Calculated properties

the reaction HCl* → Cl* + H* on Ru/Si-terminated CsCl-type RuSi(110) precovered with 6.2 P per nm², 0.97 nm² cell
functional: harmonic transition-state theory on r²SCAN+rVV10//rev-vdW-DF2
remark: the same calculation in rev-vdW-DF2 missed its lab check on clean surfaces' barriers; the surface itself rearranges
log10 of the site-normalized backward rate constant in s⁻¹ at unit coverages, 300 °C: 6.7

amorphous oxide with a metal composition of In:Ga:Zn = 1:2:1, O atom (bonded to 1 In, 1 Ga and 1 Zn; 3.92 Å from the defect) at an O vacancy (charge 0; the missing O was bonded to 1 In and 2 Ga; nearest metals Ga at 1.6 Å, Ga at 1.6 Å, In at 2.9 Å, Ga at 3.1 Å and Zn at 3.1 Å)
functional: DFT (r2SCAN)
remark: not checked against measurements; a learned potential made the glass; with the core hole its sign may differ
O 1s binding energy shift in the initial-state approximation, relative to the O mean in the pristine film: -0.78 eV
O 1s binding energy shift without final-state effects, relative to the same atom in the absence of the defect: -0.24 eV

reaction NiCl2* + Al* → AlCl* + NiCl* on Al/Ni-terminated NiAl(110) precovered with 12.8 Al per nm², 0.94 nm² surface supercell
functional: harmonic transition-state theory on optB88-vdW//rev-vdW-DF2
remark: the same calculation in rev-vdW-DF2 missed its lab check on clean surfaces' barriers; it may split as it lands; the surface itself rearranges; the barrier may be too low, as DFT didn't follow the whole path; a lower minimum lies just before the saddle; DFT didn't follow the whole path; may be too fast, as any rise to the separated fragments isn't counted
log10 of the forward reaction rate per site in s⁻¹ at unit coverages and 200 °C: 13.0
log10 of the forward reaction rate per site in s⁻¹ at unit coverages and 300 °C: 13.1
log10 of the forward reaction rate per site in s⁻¹ at unit coverages and 400 °C: 13.1

SiCl3CH3 adsorbed on the (010) surface of NiSi with mixed Ni/Si termination (lattice parameters b < a < c)
functional: optB88-vdW//rev-vdW-DF2
remark: the same calculation in rev-vdW-DF2 missed its lab check on binding energies
adsorption free energy in the harmonic approximation at 200 °C and 10 Pa: 0.67 eV
adsorption free energy in the harmonic approximation at 300 °C and 10 Pa: 0.91 eV
adsorption free energy in the harmonic approximation at 400 °C and 10 Pa: 1.14 eV

N_Si in the vicinity of the SiO2/Si(001) interface, site with 4 bonded Si neighbours, 1.4 Å into Si from interface 2
functional: HISS
remark: one site in one model; the same calculation in HSE06 missed its lab check
effective U for charge state 0: 0.98 eV

TiB2 [#191], diffusion of interstitial carbon
functional: r²SCAN+rVV10 on rescaled r²SCAN geometries
remark: not checked against measurements; one hop wasn't confirmed by a DFT saddle, so a barrier may be higher; reaching this path from the most stable site may cost more
activation energy for migration in the (001) plane neglecting zero-point energy: 0.13 eV
migration energy Em within the (001) plane including r2SCAN ZPE: 0.07 eV

bixbyite In2O3 [Ia-3], Rh on In's site, on the In site with 6 O neighbours at a mean 2.18 Å, net spin 1 μB at charge +1 and 0 μB at charge 0
functional: HISS
remark: the host also self-traps holes; such values missed their lab check
Eem for hole capture at q = 0 (vertical, if radiative): 0.92 eV
vertical absorption energy for exciting a valence band electron to the defect at charge +1: 2.46 eV

β-Si3N4(0001) with 6.0 NH2 and 6.0 NH per nm², reaction N-H* + GeF4 → N-GeF3* + HF (first ligand exchange), 1.50 nm² cell
functional: transition-state theory on rev-vdW-DF2//r²SCAN+rVV10
remark: r2SCAN+rVV10 missed its lab check on barriers; the products lie above the transition state
log10(k/s⁻¹) from the adsorbed state at 100 °C: 2.7
log10(k/s⁻¹) from the adsorbed state at 200 °C: 4.9
log10(k/s⁻¹) from the adsorbed state at 300 °C: 6.3
log10(k/s⁻¹) from the adsorbed state at 400 °C: 7.4